DFT results

Sr2Ca2AsBiO (I4mm), +1.5% (110) biaxial strain
functional: HSE06
calculated smallest direct gap: 1.640 eV
median energy of the optical transitions: 4.395 eV

Ag2LiPd4 (Immm)
functional: HSE06
density of states within about 0.2 eV of the Fermi level: 0.302 states/eV per atom

AuIn3P2Te2 (P-4m2)
functional: SevenNet-l3i5 (machine-learned potential)
shear modulus (Hill average): 14.88 GPa
Young's modulus (Hill average): 40.30 GPa
elastic constant C11: 70.53 GPa
elastic constant C12: 26.02 GPa
elastic constant C13: 37.86 GPa
elastic constant C33: 71.22 GPa

PtRh3Y4 (P4/mmm)
functional: OFR2
density of states within about 0.2 eV of the Fermi level: 0.502 states/eV per atom

NbW2Mo3Co7 (R3m)
functional: r²SCAN
energy of formation: 0.1 eV/atom

AlNaSe2 (I-42d), uniaxial strain ∥ [110]: -0.8%
functional: r²SCAN
mean electron mass: 0.24 m_e

CdSr2GeN (P2_1/m)
functional: HSE06
lowest optical phonon at the zone centre (negative if imaginary): 36.40 cm⁻¹

WY6O12 (R-3), uniaxial strain ∥ [0001]: +1%
functional: r²SCAN
remark: doubtful
hole mass (harmonic mean over directions): 2.196 m_e

CsScSe2O8 (P-3m1), same cell size and shape as ScTlSe2O8
functional: HSE06+BSE
binding energy of the lowest direct exciton: 1.925 eV
energy of the lowest bright exciton: 3.975 eV
reflectance at 589 nm: 8.128 %
refractive index at 589 nm: 1.798

Sn7S6Se (R-3), +2.25% (11-20) biaxial strain
functional: HSE03
calculated band gap: 0.0 eV

A15 Cr3Ge
functional: PBEsol+DMFT
largest lasting moment of a d shell in the paramagnet: 0.198 μB
largest instantaneous moment of a d shell: 1.956 μB
mass enhancement of the quasiparticles: 1.281

HfRb4Se4 (I-42m), +0.75% (001) biaxial strain
functional: HSE06
volume: 52 Å³/atom

magnesium tungsten oxide (I4_1/a)
functional: WC
energy of formation: -2.4 eV/atom
lab value: MgWO4 (P2/c): formation enthalpy -345.2 kcal/mol (298 K)

C10H8Cl2AgI2N2 (P-1)
functional: PBEsol
remark: doubtful: it includes the strain energy of another functional's geometry
energy of formation: 0.0 eV/atom

Bi2ThLi2 (P-3m1), 3 GPa
functional: LDA (VWN)
calculated smallest direct gap: 0.798 eV

Co2Pd3 (Cmmm)
functional: PBEsol
volume: 13 Å³/atom